According to DFT (r2SCAN), In18MoN20 in Pmn21, #31 has a modulus of rigidity (G) of 51 GPa and a modulus of elasticity of 135 GPa.

According to DFT (r2SCAN), Sc3HfCN4 in Cmmm, #65 has an E_f of -1.65 eV/atom.

According to DFT (r2SCAN), MgZnTiO4 in P4122 has a magnetic moment per atom of 0.00 Bohr magnetons per atom.

According to DFT (r2SCAN), the (211) surface of Sr4GeTe2 in I-42d (remark: may be polar) has a surface energy per unit area of 0.57 J/m2.

According to DFT (r2SCAN), Ca4Nb2O9 in P-3c1, #165 has a D_calc of 4.04 g cm⁻³, an E_hull (compound itself excluded from the hull) of 11 meV atom⁻¹ and a crystal binding energy relative to isolated atoms of 6.35 eV/atom.

At the DFT (r2SCAN) level, V4SiSb2 in I4/mcm, #140 shows a D_calc of 6.66 g cm⁻³, an E_hull (compound itself excluded from the hull) of 8 meV atom⁻¹, a crystal binding energy relative to isolated atoms of 4.46 eV/atom and a DOS(EF) of 0.63 per eV per atom.

According to hybrid DFT (HSE06), Nb7VO20 in Immm, #71 has a calculated energy band gap of 2.89 eV.

According to DFT (r2SCAN), the (0001) facet of Ca3Ni3Au2 in R-3m, #166 (no spin) has a surface energy per unit area of 0.85 J/m2.

According to DFT (r2SCAN), the (100) facet of ScZr3C4 in Pm-3m, #221 has a surface energy per unit area of 1.70 J/m2.

At the DFT (r2SCAN) level, Lu3ScCr6O24 in C2, #5 shows a magnetic moment per atom of 0.00 Bohr magnetons per atom.

According to RPBE, the (011) facet of Pd2GaGe in P21/m, #11 (slab: large) has a DFT-RPBE adsorption energy E_ads of H of -0.02 eV, an adsorption energy of CO calculated with the RPBE functional of -0.49 eV and a RPBE adsorption energy of H relative to that of CO of 0.47 eV.

According to r²SCAN+rVV10, ThZr4Ti2TcSe16 in C2/m, #12 (remark: the magnetic order is undecided) has a largest atom-resolved magnetic moment of 2.10 Bohr magnetons, a net magnetization of 0.06 T and a lowest energy among non-FM spin configurations, referenced to FM of -7 meV per magnetic atom.